Calculated properties

r2SCAN on r2SCAN+rVV10 geometries gives a C atom (in C4H12NSi; bonded to 2 H, N and C; one of 2 alike) of the adsorbed product of the step SiH2(NEt2)2 → SiH2(NEt2)* + NEt2* on pristine wurtzite ZnO(10-10) (coverage 0.75 per nm²) (remark: the product may have lower forms) a Bader charge of C (ground state) of 0.43 e, a Bader charge of C (with the core hole, counting its charge) of -0.75 e and an adsorbate's gain of Bader electrons with the core hole (which overstates the charge transfer) of 0.15. optB88-vdW//rev-vdW-DF2 gives the reaction Sc(acac)3* → Sc(acac)2* + acac* on Al/Sc-terminated Al3Sc(111) precovered with 10.3 Sc per nm² (2.03 nm² cell, acac: acetylacetonate) (remark: the same calculation in rev-vdW-DF2 missed its lab check on clean surfaces' barriers; the saddle has no imaginary mode on a rigid slab) an energy of the transition state relative to the gas-phase reactant of -11.58 eV. HSE06-D3(BJ)//r2SCAN+rVV10 with a CCSD(T) cluster correction predicts that the reaction O-In(NMe2)2* + NH3 → O-In(NH2)(NMe2)* + HNMe2 (co-reactant's ligand exchange; following O-H* + In(NMe2)3 → O-In(NMe2)2* + HNMe2; the grafted In is bonded to one O and one OH of the surface) on OH-terminated α-cristobalite SiO2(101) with 4.9 OH nm⁻² as single silanols (1.63 nm² cell) (remark: not checked against measurements; the starting surface has a lower form) has an adsorption energy before reaction (negative if bound) of -0.84 eV, a reaction energy (from the separated reactants to the separated products) of 0.75 eV, a reaction energy (from the separated reactants to the adsorbed products, before desorption) of -0.58 eV and a desorption energy of the gaseous product of 1.33 eV. r2SCAN+rVV10 gives individual V atom on a free-standing 1H-MoSe2 membrane with a single-atom Mo vacancy (where it lands) (remark: this method missed its lab check) a distance from the sheet's mid-plane of 2.37 Å. r²SCAN gives F_O-doped MgZnO2 (Pmc2_1, 1.56% of O sites, 6.6×10^20 cm^-3) (ordered alloy, periodic array of neutral dopants, site beside 2 Mg and 2 Zn, at the undoped r2SCAN lattice, site symmetry m, no spin-orbit coupling) (remark: not checked against measurements; another form is close in energy, and other methods may prefer it) a Fermi level above the conduction band edge (undoped host with as many electrons in rigid bands) of 0.752 eV and a density of states at the Fermi level (undoped host with as many electrons in rigid bands) of 1.6e+21 per eV per cm³. transition-state theory on r2SCAN+rVV10 gives the reaction O-H* + SiH2Me2 → O-SiHMe2* + H2 (first ligand exchange) on hydroxylated m-HfO2(-111) (2.3 terminal OH nm⁻², 2.3 bridging OH nm⁻²) (1.31 nm² cell) (remark: this method missed its lab check on barriers; a higher saddle may lie on the way; other bonds change too) a log10 of the rate of crossing the barrier in s⁻¹ (from the gas at 1 Torr, per free site, 100 °C) of 1.0, a log10 of the rate of crossing the barrier in s⁻¹ (from the gas at 1 Torr, per free site, 200 °C) of 0.9, a log10 of the rate of crossing the barrier in s⁻¹ (from the gas at 1 Torr, per free site, 300 °C) of 1.0, a log10 of the rate of crossing the barrier in s⁻¹ (from the gas at 1 Torr, per free site, 400 °C) of 1.0, a log10 of the rate constant of crossing the barrier in s⁻¹ (from the adsorbed state, 100 °C) of 3.6 and a log10 of the rate constant of crossing the barrier in s⁻¹ (from the adsorbed state, 200 °C) of 5.5. r²SCAN predicts that the Sc–Mg complex (Sc_Ga–Mg_Ga) in GaN (gallium nitride) (charge -1) has a Bader charge of N (one atom 1.2 Å from the defect's centre) of -1.77 e, a Bader charge of N (one atom 2.2 Å from the defect's centre) of -1.68 e, a Bader charge of N (mean over 2 atoms 2.6 Å from the defect's centre) of -1.72 e, a Bader charge of Ga (one atom 2.8 Å from the defect's centre) of 1.60 e, a Bader charge of N (mean over 2 atoms 3.2 Å from the defect's centre) of -1.67 e and a Bader charge of N (one atom 3.5 Å from the defect's centre) of -1.72 e. r²SCAN gives a Ga atom (bonded to 4 O at 1.79 to 1.93 Å) in amorphous oxide of Ga and Zn in the atomic ratio 1:5 (defect-free, quenched sample 7) (remark: such values missed their lab check; a learned potential made the glass) a quadrupole coupling C_Q of ⁷¹Ga of -22.7 MHz and a field-gradient asymmetry η of 0.66. HSE06 predicts that Cr replacing Al (Cr_Al) in ordered In0.25Al0.75As (P-43m, no. 215) (an ordered alloy) (remark: less sure for a partly filled d or f shell; a charge may not be stable; this method missed its lab check) has a transition level above valence band (+1/0) of 0.08 eV, a transition level below conduction band (+1/0) of 2.07 eV, a transition level above valence band (-1/-2) of 2.01 eV and a transition level below conduction band (-1/-2) of 0.14 eV. PBEsol gives the band of the N-H stretch of weakly hydrogen-bonded NH bonded to two Si (one mode per cell) at the reacting site after the step N-HfCl3* + N2H4 → N-HfCl2(NHNH2)* + HCl (earlier: HfCl4 binds at N-H and loses Cl as HCl) on β-Si3N4(0001) with surface densities of 6.0 nm⁻² for NH2 and 6.0 nm⁻² for NH (1.5 nm² cell) (remark: such values missed their lab check in r2SCAN+rVV10; the product may have lower forms) a harmonic wavenumber of 3309 cm-1. PBE0-D3(BJ)//ωB97X-D3(BJ) gives the product complex of the gas-phase abstraction RuH2(PF3)4 + NH2 → RuH(PF3)4 + NH3 (doublet) (remark: not checked against measurements) an enthalpy at 298 K relative to the separated reactants of -152.8 kJ/mol. r2SCAN+rVV10 gives the band of the bend of OH bonded to Ga (the lower in wavenumber of 2 such; one mode per cell) at the reacting site before the step O-H* + SiMe3(NMe2) → O-SiMe3* + HNMe2 on InGaZnO4 (amorphous, surface OH: 6.9 nm⁻²) (1.2 nm² cell) (remark: such values missed their lab check in r2SCAN+rVV10; one small patch, and a learned potential made the glass) a harmonic wavenumber of 826 cm-1. r2SCAN ΔSCF on r2SCAN+rVV10 geometries gives a Si atom (bonded to 3 O and C) of intact adsorbed (3-aminopropyl)triethoxysilane on hydroxylated monoclinic ZrO2(-111) surface (4.5 bridging OH/nm²) (coverage 0.75 per nm²) (remark: its lab check passed, but had no case like this; a bond of the surface opens) a core-level Si 2p3/2 binding energy (from the vacuum level of the adsorbate-free surface, calibrated to one measured line) of 107.09 eV. r2SCAN on r2SCAN+rVV10 geometries predicts that a C atom (in C2H5; bonded to 2 H and C, and to Si of the surface) of reacted GaEt3 (split into C4H10Ga (on Ge) and C2H5 (on Si)) on bare Si0.5Ge0.5(100), with buckled dimers (p(2×2)) (coverage 0.82 per nm²) (remark: one random arrangement of the alloy; other products may be lower) has a Bader charge of C (ground state) of -0.68 e, a Bader charge of C (with the core hole, counting its charge) of -1.36 e and an adsorbate's gain of Bader electrons with the core hole (which overstates the charge transfer) of 0.25. RPBE//rev-vdW-DF2 predicts that Al(CH3CH(CH2)CH3)2(EtCp) adsorbed on Al-terminated NiAl(100) (remark: the same calculation in rev-vdW-DF2 missed its lab check; a bond is so stretched that an adsorbate may be little more than its pieces; an adsorbate's ring lies on the surface, and has nearly left its metal; some starts fell apart, so it may be short-lived) has an adsorption energy (negative if bound) of -0.51 eV and a formation energy (against Al(s), CH4(g) and H2(g)) of 13.97 eV. r2SCAN+rVV10 predicts that the band of the O-H stretch of hydrogen-bonded OH bonded to two Al (the higher in wavenumber of 2 such; one mode per cell) at the reacting site before the step O-SiMe3* + TiCl4 → O-TiCl3* + SiMe3Cl (earlier: SiMe3(NMe2) binds at O-H and loses NMe2 as HNMe2) on hydroxylated α-Al2O3(0001) (15.3 bridging OH/nm²) (1.4 nm² cell) (remark: such values missed their lab check in r2SCAN+rVV10; rough for a hydrogen-bonded group) has an anharmonic wavenumber (Morse estimate) of 3665 cm-1.